{"compound": "InGaZnO₄ (IGZO)", "space_group": "P2/m, monoclinic", "system": "Mg_Zn–F_O, Ga and Zn ordered in rows, charge +1, on the O site with 1 Zn at 1.98 Å and 3 In at 2.15 to 2.17 Å, atom: F with 1 Mg at 2.03 Å and 3 In at 2.34 to 2.36 Å, part of the defect", "method": "HSE06 ΔSCF on r2SCAN geometries", "remark": "such values missed their lab check, which had only other elements", "core-level F 1s binding-energy shift (relative to F on O's site at charge +1) [eV]": 0.21}
{"compound": "Cl–Si(100)(2×1) with one Si–Cl bond per dimer atom", "system": "F atom (bonded to Si of the surface; F-surface Si 1.65 Å) of reacted NF3 (split into N (on Si) and 3 × F (on Si)), θ = 0.85 nm⁻²", "method": "HSE06 ΔSCF on r2SCAN+rVV10 geometries", "remark": "not checked against measurements; other products may be lower", "core-level F 1s binding-energy shift (relative to F bonded to N in gaseous NF3) [eV]": -3.52}
{"compound": "clean (100) surface of germanium with p(2×2) ordering of buckled dimers", "system": "F atom (bonded to Ge of the surface; F-surface Ge 1.76 Å) of reacted XeF2 (split into Xe (with no bond to the surface) and 2 × F (on Ge)), θ = 0.78 nm⁻²", "method": "HSE06 ΔSCF on r2SCAN+rVV10 geometries", "remark": "not checked against measurements; other products may be lower", "core-level F 1s binding-energy shift (relative to F bonded to Xe in gaseous XeF2) [eV]": -2.38}
{"compound": "clean C54-TiSi₂(001)", "system": "F atom (bonded to W; F-W 1.95 Å; one of 2 alike) of intact adsorbed WF6, θ = 0.64 nm⁻²", "method": "PBEsol ΔSCF on r2SCAN+rVV10 geometries", "remark": "not checked against measurements; the thin slab distorts; the surface is metastable, as it has a lower form; at best metastable, as a reacted form is lower", "core-level F 1s binding-energy shift (relative to F bonded to W in gaseous WF6, after adding the adsorbate-free surface's work function) [eV]": -5.91}
{"compound": "TiN(111), with a full layer of O in the places of the next N, and H on one O in three", "system": "F atom (in HF, which has no bond to the surface; bonded to H; donating an H bond to O) of reacted hexafluorobutadiene (split into C4HF5 (with H from the slab, with no bond to the surface) and HF (with H from the slab, with no bond to the surface)), coverage 1.08 per nm²", "method": "r2SCAN ΔSCF on r2SCAN+rVV10 geometries", "remark": "not checked against measurements; an idealized termination; other products may be lower", "core-level F 1s binding-energy shift (relative to F bonded to C in gaseous C4F6, 1.35 Å from its heavy neighbour, after adding the adsorbate-free surface's work function) [eV]": -4.82, "initial-state part of the F 1s shift (relative to F bonded to C in gaseous C4F6, 1.35 Å from its heavy neighbour, after adding the adsorbate-free surface's work function) [eV]": -3.97, "final-state (screening) part of the F 1s shift (relative to F bonded to C in gaseous C4F6, 1.35 Å from its heavy neighbour, after adding the adsorbate-free surface's work function) [eV]": -0.85}
{"compound": "bare Ru(0001) slab", "system": "F atom (bonded to Hf) of intact adsorbed HfF4, θ = 0.99 nm⁻²", "method": "RPBE ΔSCF on r2SCAN+rVV10 geometries", "remark": "not checked against measurements", "core-level F 1s binding-energy shift (relative to F bonded to Hf in gaseous HfF4, after adding the adsorbate-free surface's work function) [eV]": -3.22}
{"compound": "monoclinic HfO₂ (1̄11) surface after fluorination (18.3 × 10¹⁴ F atoms/cm²)", "system": "F atom (bonded to 2 Hf of the surface) of reacted F2 (split into 2 × F (on Hf)), θ = 0.76 nm⁻²", "method": "HSE06 ΔSCF on r2SCAN+rVV10 geometries", "remark": "not checked against measurements; the surface is metastable, as it has a lower form; other products may be lower", "core-level F 1s binding-energy shift (relative to F bonded to F in gaseous F2) [eV]": -4.01}
{"compound": "hydroxylated anatase TiO₂ (001) facet with 4.7 singly coordinated OH groups per nm²", "system": "F atom (in C2F3O2; bonded to C; one of 3 alike) of the adsorbed product of the step OH* + CF3COOH → O2CCF3* + H2O, θ = 0.78 nm⁻²", "method": "HSE06 ΔSCF on r2SCAN+rVV10 geometries", "remark": "not checked against measurements; the real surface's full reconstruction is left out; the product may have lower forms", "core-level F 1s binding-energy shift (relative to F bonded to C in gaseous CF3COOH) [eV]": -1.19}
{"compound": "clean, distorted cubic TaN(100) surface", "system": "F atom (bonded to Ta of the surface; F-surface Ta 1.88 Å) of reacted hexafluorobutadiene (split into C4F2 (on N and Ta) and 4 × F (on Ta)), θ = 0.65 nm⁻²", "method": "RPBE ΔSCF on r2SCAN+rVV10 geometries", "remark": "not checked against measurements; the thin slab distorts; the surface is metastable, as it has a lower form; the slab is probably too thin, so it may be 0.4 eV off; other products may be lower", "core-level F 1s binding-energy shift (relative to F bonded to C in gaseous C4F6, 1.31 Å from its heavy neighbour, after adding the adsorbate-free surface's work function) [eV]": -6.77}
{"compound": "HfSiO₄ (hafnium silicate)", "space_group": "I4₁/amd, tetragonal", "system": "Hᵢ–F_O, charge 0, atom: F with 1 Si at 2.10 Å, 2 Hf at 2.17 to 2.25 Å and 6 O at 2.35 to 2.72 Å, part of the defect", "method": "r2SCAN ΔSCF", "remark": "such values missed their lab check, which had only other elements", "core-level F 1s binding-energy shift (relative to F on O's site at charge +1) [eV]": -3.08, "initial-state part of the F 1s shift (relative to F on O's site at charge +1) [eV]": -2.58, "final-state (screening) part of the F 1s shift (relative to F on O's site at charge +1) [eV]": -0.50}
{"compound": "β-gallium oxide", "system": "V_Ga–F_O, charge -2, on the Ga site with 4 O at 1.84 to 1.87 Å, the Ga site with 4 O at 1.84 to 1.87 Å, the Ga site with 4 O at 1.84 to 1.87 Å and the O site with 3 Ga at 1.84 to 1.94 Å, atom: F with 2 Ga at 1.96 Å and 1 O at 2.55 Å, part of the defect", "method": "PBEsol ΔSCF on r2SCAN geometries", "remark": "such values missed their lab check, which had only other elements", "core-level F 1s binding-energy shift (relative to F on O's site at charge +1) [eV]": -1.86}
{"compound": "bare W(110) slab", "system": "F atom (bonded to 2 W of the surface; one of 2 alike) of reacted XeF2 (split into Xe (on W) and 2 × F (on W)), θ = 0.88 nm⁻²", "method": "r2SCAN ΔSCF on r2SCAN+rVV10 geometries", "remark": "not checked against measurements; other products may be lower", "core-level F 1s binding-energy shift (relative to F bonded to Xe in gaseous XeF2, after adding the adsorbate-free surface's work function) [eV]": -2.04, "initial-state part of the F 1s shift (relative to F bonded to Xe in gaseous XeF2, after adding the adsorbate-free surface's work function) [eV]": 0.85, "final-state (screening) part of the F 1s shift (relative to F bonded to Xe in gaseous XeF2, after adding the adsorbate-free surface's work function) [eV]": -2.89}
{"compound": "bare NiAl(110) surface", "system": "F atom (bonded to W, and to Al of the surface; F-W 2.18 Å, F-surface Al 1.80 Å; one of 2 alike) of intact adsorbed WF6, θ = 1.08 nm⁻²", "method": "PBEsol ΔSCF on r2SCAN+rVV10 geometries", "remark": "not checked against measurements; partly dissociated, with a bond stretched by over 18%; may be in another magnetic state; at best metastable, as a reacted form is lower", "core-level F 1s binding-energy shift (relative to F bonded to W in gaseous WF6, after adding the adsorbate-free surface's work function) [eV]": -3.57}
{"compound": "bare α-Al₂O₃ (0001) substrate", "system": "F atom (bonded to C; one of 4 alike) of intact adsorbed hexafluoroacetylacetone (enol), θ = 0.73 nm⁻²", "method": "PBEsol ΔSCF on r2SCAN+rVV10 geometries", "remark": "not checked against measurements; at best metastable, as a reacted form is lower; a bond of the surface opens", "core-level F 1s binding-energy shift (relative to F bonded to C in gaseous Hhfac, 1.34 Å from its heavy neighbour) [eV]": -0.52}
{"compound": "bare monoclinic ZrO2(-111)", "system": "F atom (bonded to C, and to Zr of the surface) of intact adsorbed hexafluoroacetylacetone (enol), coverage 0.75 per nm²", "method": "HSE06 ΔSCF on r2SCAN+rVV10 geometries", "remark": "not checked against measurements; at best metastable, as a reacted form is lower", "core-level F 1s binding-energy shift (relative to F bonded to C in gaseous Hhfac, 1.35 Å from its heavy neighbour) [eV]": -1.70}
{"compound": "bare Rh(111)", "system": "F atom (in F5Mo; bonded to Mo) of the adsorbed product of the step MoF6 → MoF5* + F*, coverage 1.01 per nm²", "method": "PBEsol ΔSCF on r2SCAN+rVV10 geometries", "remark": "not checked against measurements; the product may have lower forms", "core-level F 1s binding-energy shift (relative to F bonded to Mo in gaseous MoF6, after adding the adsorbate-free surface's work function) [eV]": -3.84}